* BiO2Y2 [I4/mmm]: DFT-r2SCAN (remark: without LO-TO splitting) highest zone-center phonon frequency 537 cm⁻¹
* Ag2CaS4Sn [I-42m]: r²SCAN+rVV10 and r²SCAN electron Frohlich coupling 0.597, electron polaron binding 21 meV, electron polaron mass 0.29 m_e, hole Frohlich coupling 1.08, hole polaron binding 38 meV, hole polaron mass 0.98 m_e
* Au3Bi4La3 [I-43d], calculated at 600 K: r²SCAN+rVV10 lattice thermal conductivity 0.83 W/(m K), isotopically pure lattice thermal conductivity 0.83 W/(m K), lattice thermal conductivity in 100 nm grains 0.63 W/(m K), lattice thermal diffusivity 0.55 mm²/s, isochoric heat capacity 1.50 MJ/(m³ K), heat capacity weighted anharmonic linewidth percent of frequency 3.2
* Ta2Rh2GaSb [I-42d]: HSE06 with spin–orbit coupling undoped carriers of each sign (600 K) 3.3e+14 per cm³, undoped carriers of each sign (900 K) 6e+16 per cm³